DFT results

With r2SCAN meta-GGA, we obtain for La2MgPdO6 [P2_1/c] (calculated at 600 K) a phonon thermal conductivity in the a direction inside one 100 nm grain of 2.0 W m-1 K-1, a κ_L ∥ b (within one 100 nm grain) of 1.9 W m-1 K-1 and an intragranular κ_lat along the c axis (grain size 100 nm) of 2.0 W m-1 K-1. Calculations on holes in CuAu-type CuInSe2 with r2SCAN + SOC (remark: The undoped crystal's own electrons and holes change the coefficient by 10 μV/K or more up to 10¹⁹ per cm³ at 300 K, up to 10²⁰ at 600 K and up to 10²⁰ at 900 K, and the second set's often at heavier doping and lower temperature too. Those values, of which some even have their sign reversed, hang on the gap, and on giving electrons and holes the same relaxation time. r2SCAN usually makes a gap too narrow) yield a thermopower at 900 K for a doping level of 1e+18 cm⁻³ of -52 uV/K, a thermopower at 900 K for a doping level of 1e+19 cm⁻³ of -13 uV/K, a thermopower at 900 K for a doping level of 1e+20 cm⁻³ of 228 uV/K and a thermopower at 900 K for a doping level of 1e+21 cm⁻³ of 157 uV/K. Calculations on SrCaAg2P2 [P-3m1] with r2SCAN meta-GGA yield a strongest infrared line wavenumber of 243 1/cm, an IR intensity of the most intense mode of 1423 km/mol, a ΣI_IR of 2586 km/mol and a frequency of the highest polar LO mode of 286 1/cm. Calculations on γ-NaAlO2 (calculated at 300 K) with r2SCAN meta-GGA yield a κ_L,a of 4.1 W m-1 K-1, a κ_L along b of 4.1 W m-1 K-1 and a κ_L,c of 6.7 W m-1 K-1. With r2SCAN+rVV10, we obtain for AgGaSnSe4 [I-4] (calculated at 300 K) a force from third-order IFCs as % of that from second-order IFCs at classical thermal displacements of 20, a percent 4-phonon contribution to τ⁻¹ of heat-carrying phonons of 20 and a wave-like tunneling share of κ_L in percent of 3. Calculations on BaZnO2 [Pna2_1] with r2SCAN meta-GGA (remark: has imaginary modes) yield a static ε_r of 12.3. Calculations on KLi6IrO6 [R-3m] with r2SCAN meta-GGA yield a heat of formation of -1.76 eV atom⁻¹. Calculations on holes in Cs2Ni3Se4 [Fmmm] with HSE06 + SOC yield a thermopower at 900 K for a doping level of 1e+18 cm⁻³ of 706 uV/K, a thermopower at 900 K for a doping level of 1e+19 cm⁻³ of 508 uV/K, a thermopower at 900 K for a doping level of 1e+20 cm⁻³ of 310 uV/K and a thermopower at 900 K for a doping level of 1e+21 cm⁻³ of 115 uV/K. Calculations on zincblende CdSe with r2SCAN+rVV10 yield an orientation-averaged linear expansion coefficient α(300 K) of 2.9 10⁻⁶/K, a mean coefficient of linear thermal expansion from 300 to 1000 K of 3.2 10⁻⁶/K, a direction-averaged linear thermal expansivity at 300 K from a full quasi-harmonic calculation of 3.0 10⁻⁶/K, an average Gruneisen parameter at 300 K of 0.33, a thermal pressure coefficient γ_V at 300 K of 0.47 MPa/K and a ΔV_ZP/V_static of 0.29 % of volume. Measurements on CdSe (P63mc) find a linear thermal expansion coefficient of 3.8 10⁻⁶/K (300 K). Calculations on scheelite LuNbO4 [I4_1/a] with r2SCAN meta-GGA yield a strongest infrared line wavenumber of 638 1/cm, an IR intensity of the most intense mode of 3008 km/mol, a ΣI_IR of 6268 km/mol and a frequency of the highest polar LO mode of 826 1/cm. With r2SCAN meta-GGA, we obtain for Ga3AlN4 [Pm] (remark: signs depend on the cell's orientation) a piezoelectric strain tensor component d31 of 0.0 pC/N, a piezoelectric strain tensor component d32 of 0.1 pC/N, a piezoelectric strain tensor component d33 of -0.1 pC/N and a piezoelectric strain tensor component d35 of -3.0 pC/N. Calculations on La3AlCrS7 [P2_1] with r2SCAN meta-GGA yield a heat of formation of -2.03 eV atom⁻¹.